Computed values

| crystal | symmetry | system | functional | result |
|---|---|---|---|---|
| Sc3Mg2Ir | Cmmm | - | r²SCAN | average volume of scandium atoms by Bader partitioning 13.9 Å3; average volume of magnesium atoms by Bader partitioning 20.9 Å3; average volume of iridium atoms by Bader partitioning 39.3 Å3 |
| NiSiAsP2 | Cm | - | r²SCAN | ε2 at 0.5 eV excluding the intraband (Drude) term 13; ε2 at 0.75 eV excluding the intraband (Drude) term 18; ε2 at 1 eV excluding the intraband (Drude) term 17; ε2 at 1.25 eV excluding the intraband (Drude) term 14; ε2 at 1.5 eV excluding the intraband (Drude) term 9.5; ε2 at 2 eV excluding the intraband (Drude) term 14 |
| TiNbSn4 | I4/mcm | - | r²SCAN | calculated band gap in the presence of spin-orbit coupling 0.00 eV |
| AuGe | Fddd | - | r²SCAN | bandwidth of hyperbolic dispersion 0.00 eV; mean imaginary part of the interband dielectric function from 800 to 2500 nm 54 |
| ScIrZn4 | F-43m | - | r²SCAN | average volume of scandium atoms by Bader partitioning 10.4 Å3; average volume of iridium atoms by Bader partitioning 23.5 Å3; average volume of zinc atoms by Bader partitioning 12.8 Å3 |
| Sr8Ru3N8 | C2/m | - | HSE | calculated bandgap 0.1 eV |
| ordered Cs0.8Rb0.2Br | Immm | - | r2SCAN+rVV10 | volume 46 A^3/atom |
| Rb4CuF7 | C2/m | - | r²SCAN | distance between the nearest copper and fluorine atoms 1.86 Å; distance between the nearest rubidium and fluorine atoms 2.69 Å |
| NbPd6Pt2 | C2/m | - | r²SCAN | L* (CIELAB colour) 84; color coordinate a* 0.00; CIELAB b* (+ yellow, − blue) 0.00; C* 0.00 |
| Ca3PtGe3 | C2/m | - | r²SCAN | average volume of calcium atoms by Bader partitioning 14.3 Å3; average volume of platinum atoms by Bader partitioning 27.9 Å3; average volume of germanium atoms by Bader partitioning 28.8 Å3 |
| BaPdAgGe2 | I-4m2 | - | r²SCAN | bandwidth of hyperbolic dispersion 0.00 eV; mean imaginary part of the interband dielectric function from 800 to 2500 nm 17 |
| LiGaW2O8 | P2/c | - | r2SCAN shifted to the HSE06 gap | RI at 589 nm (along b) 2.16; refractive index at 589 nm for light polarized at 10° to a 2.21; refractive index at 589 nm approximately along c* 2.26 |
| Mg6NiAg2 | P-62m | - | r²SCAN | unscreened plasma energy of the conduction electrons 5.77 eV; minimum unscreened ħω_p over polarizations 5.01 eV; energy of the lowest plasmon mode 10.51 eV; −ε1/ε2 at 633 nm 0.83; solar-weighted absorptance of an optically thick sample 21 %; visible light transmittance of a 10 nm film 20 % |
| Y3Mg2Au3In | Amm2 | - | r²SCAN | modulus of rigidity (G) 31.4 GPa; Young's modulus of elasticity 83.6 GPa; lateral contraction ratio ν 0.33; mass density 8.31 g/cm3; K 82.0 GPa; elastic anisotropy (universal index) 1.0 |
| Mg3RuAg2In3 | P-62m | 99Ru Mössbauer resonance | r²SCAN | ruthenium isomer shift referenced to metallic ruthenium -0.64 mm/s; Mössbauer quadrupole coupling of ruthenium 0.24 mm/s; EFG tensor eigenvalue Vzz for Ru 3.04 ×10²¹ V/m²; asymmetry parameter of the electric field gradient at Ru 0.00 |
| YIrB4 | Cmmm | - | r²SCAN | ε2 at 0.5 eV excluding the intraband (Drude) term 19; ε2 at 0.75 eV excluding the intraband (Drude) term 16; ε2 at 1 eV excluding the intraband (Drude) term 13; ε2 at 1.25 eV excluding the intraband (Drude) term 10; ε2 at 1.5 eV excluding the intraband (Drude) term 9.3; ε2 at 2 eV excluding the intraband (Drude) term 6.8 |